Calculations on molybdenum mononitride (MoN) (#194) (-1.5% biaxial strain in (11-20), no Poisson relaxation) with HSE yield a density of states within about 0.2 eV of the Fermi level of 0.268 states/eV per atom, an energy relative to the unstrained cell of 14.16 meV/atom and a mean in-plane stress, positive in tension of -16.03 GPa. Calculations on TCNE (C<sub>6</sub>N<sub>4</sub>) (#14) with r²SCAN+D3(BJ) yield a volume of 14.8 Å³ per atom. Calculations on HfTiNi2Si2 (R3m) (-1.5% biaxial strain in the (0001) plane, other dimensions held) with GGA-PBEsol (remark: doubtful: two programs disagree under PBEsol) yield an energy relative to the unstrained cell of 8.993 meV/atom. With MS2, we obtain for CuAgSc<sub>2</sub>S<sub>3</sub>Te (#8) an electron effective mass of 0.88 electron masses. With HSE, we obtain for thallous sulfide (Tl<sub>2</sub>S) (#164) (lattice fixed to that of Tl<sub>2</sub>Se) a computed smallest direct gap of 0.753 eV. When unstrained Tl2S (R-3) is measured, the band gap is 1.0 eV (approximate). With PBEsol+D3(BJ), we obtain for Al2Ga2N3As (P3m1) (remark: doubtful: it includes the strain energy of another functional's geometry) a formation energy of -0.56 eV per atom. With r²SCAN, we obtain for ZrPt<sub>8</sub> (#139) a formation energy of -0.55 eV per atom. Calculations on CH<sub>2</sub>ClI (#33) (+1% biaxial strain in (001), no Poisson relaxation) with HSE06+D3(BJ) yield an electron effective mass of 1.33 electron masses. With HSE06+BSE, we obtain for RbBaP (F-43m) (on the lattice of KBaP) a binding energy of the lowest direct exciton of 0.339 eV. With SCAN+rVV10, we obtain for Ga6NP5 (P3m1) (-1% biaxial strain in the (0001) plane) an energy relative to the unstrained cell of 2.248 meV/atom and a mean in-plane stress, positive in tension of -2.279 GPa. Calculations on U<sub>2</sub>N<sub>2</sub>Te (#139) (+5.4% [100]/[001] shear strain) with BEEF-vdW yield a density of states within about 0.2 eV of the Fermi level of 1.200 states/eV per atom, a spin polarisation near the Fermi level of 99.89 % and a largest spin moment on one atom of 1.951 μB. With r²SCAN, we obtain for Mg<sub>2</sub>Ta<sub>3</sub>O<sub>8</sub> (#12) a density of 7.806 g/cm³, a mean distance to the nearest neighbour of 2.018 Å, a lattice constant a of 10.92 Å, a lattice constant b of 5.994 Å, a lattice constant c of 5.066 Å and a β of the conventional cell of 112.6 °.